Calculated properties

r2SCAN predicts that Zr_W in WMo2 [P-3m1] (11.1% Zr) has a cell length a of 4.482 Å, a unit-cell edge length c of 2.750 Å, a mean dopant–neighbour distance over the 8 closest atoms of 2.795 Å and a volume change per atom of 1.037 %.
PBE predicts that epsilon-iron monosilicide has a calculated energy gap between occupied and unoccupied states of 0.170 eV.
SevenNet-l3i5 (machine-learned potential) gives the (010) SrVN2 surface [P2_1/c] (3.7 Å film) a surface energy γ of 0.71 J m⁻².
PBEsol gives the (010) surface of RuCoNi [P21/m] (6.4 Å film) a magnetic moment of 0.65 μB per atom.
PBE gives Se_I in Sr2H3I [P-3m1] (1 in 4) (remark: doubtful: the moment doesn't fit the electron count, so bands are partly filled on this k-mesh) a net spin magnetic moment per cell of 0.552 μ_B and a maximum local spin moment of 0.036 μ_B.
PBEsol predicts that the (100) ZrWTe8 surface [P422] (19.4 Å film) has a mean nearest-neighbor separation of 2.841 Å, a distance between the top and bottom atomic planes of the slab of 17.18 Å and a minimum nearest-neighbour distance of 2.811 Å.
optB88-vdW gives cubic scandium nitride an electronic DOS in a window of about ±0.4 eV centered on the Fermi energy of 0.033 states/eV per atom.
r2SCAN+D3(BJ)-ATM gives Bi2Sb2Se3Te3 [Cm] a hole effective mass (harmonic mean over directions) of 0.275 m_0.